Computed values

Crystal & Symmetry & System & Functional & Result \\
\hline
Hf$_3$Zr$_2$C$_2$N$_3$ & Cm & B substituting for C (next to 3 Hf and 3 Zr), 1/6 substitution & r²SCAN & substitution energy 1.07 eV \\
LiAlCu$_6$ & P4/mmm & - & AM05 & density of states within about 0.4 eV of the Fermi level 0.291 states/eV per atom \\